Calculated properties

At the r²SCAN level, In2Zn2CoPdTi2 (P-4m2, #115) shows an electronic DOS in a window of about ±0.2 eV centered on the Fermi energy of 0.339 states/eV per atom.
According to AM05, Al4NiLaGe2 (R-3m, #166) (+2% biaxial strain parallel to (0001)) has an electronic DOS in a window of about ±0.2 eV centered on the Fermi energy of 0.254 states/eV per atom.
At the r²SCAN level, SnGe3 (R3m) shows an electronic DOS in a window of about ±0.2 eV centered on the Fermi energy of 0.037 states/eV per atom.
At the HSE12s level, ZrHf3CN3 (Pm-3m, #221) shows an electronic DOS in a window of about ±0.2 eV centered on the Fermi energy of 0.213 states/eV per atom.
According to BLYP, Ga3SbNAs3 (Pmm2, #25) has an electronic DOS in a window of about ±0.2 eV centered on the Fermi energy of 0.401 states/eV per atom.
According to MS2, IrV2C (R3m, #160) has an electronic DOS in a window of about ±0.2 eV centered on the Fermi energy of 0.464 states/eV per atom and an average Fermi velocity of 3.247 10⁵ m/s.
At the WC level, CrTa3 (P4/mmm, #123) shows an electronic DOS in a window of about ±0.2 eV centered on the Fermi energy of 1.225 states/eV per atom and an average Fermi velocity of 4.430 10⁵ m/s.
According to optB88-vdW, CGe2Si5 (Pmm2) has an electronic DOS in a window of about ±0.2 eV centered on the Fermi energy of 0.045 states/eV per atom.
At the GGA-PBEsol level, GaSc3O (Pm-3m, #221) (same cell size and shape as Sc3FeO) shows an electronic DOS in a window of about ±0.2 eV centered on the Fermi energy of 0.560 states/eV per atom.
At the AM05 level, Ni2LaP2 (I4/mmm, #139) (+1% biaxial strain parallel to (001)) shows an electronic DOS in a window of about ±0.2 eV centered on the Fermi energy of 0.375 states/eV per atom, a strain energy per atom of 2.292 meV per atom and an average of the two in-plane principal stresses (tension taken as positive) of 2.473 GPa.
According to OFR2, CsCl-type InRh (Pm-3m, #221) ((110)-plane biaxial strain: +1.6%, cell clamped out of plane) has an electronic DOS in a window of about ±0.2 eV centered on the Fermi energy of 0.622 states/eV per atom, an average Fermi velocity of 3.942 10⁵ m/s, a strain energy per atom of 8.962 meV per atom and an average of the two in-plane principal stresses (tension taken as positive) of 5.574 GPa.
At the GGA-PBEsol level, Al3Cu (P-3m1, #164) shows an electronic DOS in a window of about ±0.2 eV centered on the Fermi energy of 0.306 states/eV per atom, an average Fermi velocity of 10.85 10⁵ m/s, a Drude ħω_p (rms average over x, y and z) of 9.179 eV, a ħω_p,ab of 8.908 eV, an unscreened plasma frequency along c of 9.698 eV and an orientationally averaged ρλ figure of merit of 7.352 10⁻¹⁶ Ω m².